DFT results

According to r2SCAN with HSE06 band edges, the N_O defect in tetragonal B1 Li1 O2 in I-42d, no. 122 (in the growth regime where the defect forms most readily) has a formation energy (EF = Eg/2) of 1.55 eV.